Simulation summary

MACE-MPA-0+D3(BJ) (machine-learned potential) predicts that marcasite-type ruthenium diarsenide has a bulk modulus B0 of 185 GPa. PET-MAD-S 1.6+D3(BJ) (machine-learned potential) predicts that InGa7Te3Se5 (space group P3m1) has a bulk modulus B0 of 29 GPa. SevenNet-l3i5 (machine-learned potential) predicts that LiNi2Tl (space group P63/mmc) has a bulk modulus B0 of 77 GPa. PET-OMAD-S (machine-learned potential) gives Al4ZnPt (space group I422) a bulk modulus B0 of 110 GPa. DFT-PBEsol gives PbHfSr2O6 (space group P4/mmm) a bulk modulus B0 of 150 GPa. SevenNet-l3i5 (machine-learned potential) predicts that NiVSi (space group F-43m) has a bulk modulus B0 of 265 GPa. MACE-MPA-0 (machine-learned potential) gives NiMnCoS4 (space group Imma) a bulk modulus B0 of 108 GPa. EAM (force field) gives PtCo2Fe (space group Cm) a bulk modulus B0 of 181 GPa. SevenNet-l3i5 (machine-learned potential) gives HgZnSe2 (space group P3m1) a bulk modulus B0 of 47 GPa. SevenNet-l3i5 (machine-learned potential) gives Sc2BaSi2O8 (space group P-3) a bulk modulus B0 of 65 GPa. PET-OMat-S (machine-learned potential) gives WZ indium(III) arsenide a bulk modulus B0 of 47 GPa. Measurements on InAs (zincblende, F-43m) find a bulk modulus of 57.9 GPa. EAM (force field) gives Pd3PtCo3W (space group P-4m2) a bulk modulus B0 of 224 GPa. PET-OMat-S (machine-learned potential) gives TlAgSe2 (space group I-42d) a bulk modulus B0 of 40 GPa. optB88-vdW gives AuCu3-type Pd3Sc a bulk modulus B0 of 154 GPa. GFN1-xTB (tight binding) predicts that r-boron nitride has a bulk modulus B0 of 126 GPa. Experimentally, BN (R3m) has a bulk modulus of 33.4 GPa (rhombohedral, energy-dispersive XRD). MACE-MPA-0 (machine-learned potential) gives Nb3Hf (space group P2/m) a bulk modulus B0 of 144 GPa. GFN1-xTB (tight binding) gives Al3Ga2P3As2 (space group Cm) a bulk modulus B0 of 66 GPa. PET-MAD-S 1.6+D3(BJ) (machine-learned potential) predicts that Al2Ga2InP5 (space group Cm) has a bulk modulus B0 of 78 GPa. PET-OMat-S (machine-learned potential) predicts that AlSc3N4 (space group Cmmm) has a bulk modulus B0 of 206 GPa. PET-OMAD-S (machine-learned potential) predicts that Al4As3Sb (space group Cm) has a bulk modulus B0 of 62 GPa. r2SCAN+rVV10 predicts that cubic perovskite potassium niobium oxide has a bulk modulus B0 of 200 GPa. As measured, KNbO3 (orthorhombic, Amm2) has a bulk modulus of 143 GPa (300 K, isothermal, Murnaghan fit to 12 GPa, high-pressure X-ray diffraction). DFT-r2SCAN gives NbP2 (niobium diphosphide) (space group I4/mmm) a bulk modulus B0 of 169 GPa. DFT-PBE gives In4P3N (space group P-43m) a bulk modulus B0 of 69 GPa. PET-OMat-S (machine-learned potential) gives Zr7WN8 (space group P-3m1) a bulk modulus B0 of 236 GPa. PET-OMat-S+D3(BJ) (machine-learned potential) gives Hf3Si3N8 (space group P-6) a bulk modulus B0 of 143 GPa. PBE+D3(BJ) gives HfSiSe (hafnium silicon selenide) (space group P4/nmm) a bulk modulus B0 of 121 GPa. SevenNet-0 (machine-learned potential) predicts that ThCs2F6 (space group P-62m) has a bulk modulus B0 of 40 GPa. PET-OMAD-S (machine-learned potential) predicts that Ag3LaSi2 (space group P6/mmm) has a bulk modulus B0 of 93 GPa. DFT (LDA) predicts that SnSiO4 (space group I-4m2) has a bulk modulus B0 of 199 GPa. DFT-PBEsol gives Ga2PAs (space group P3m1) a bulk modulus B0 of 76 GPa. PW91 predicts that CaGa2Se4 (calcium selenogallate) (space group I-4) has a bulk modulus B0 of 27 GPa. PET-OMat-S (machine-learned potential) predicts that wurtzite aluminium antimonide has a bulk modulus B0 of 47 GPa. When AlSb (zincblende, F-43m) is measured, the bulk modulus is 58 GPa.